## InGaZnO$_4$ quenched into the amorphous state at 270 K ps⁻¹, O atom (bonded to 2 In and 1 Zn; 2.73 Å from the defect) at interstitial H (charge -1; as H on metal; nearest metals In at 1.8 Å, In at 2.8 Å, Zn at 3.1 Å, Ga at 3.1 Å and Zn at 3.3 Å)
HSE06 on r2SCAN geometries results
remark: such values missed their lab check; a learned potential made the glass; usually not the lowest form at this charge
C_Q(¹⁷O): 4.38 MHz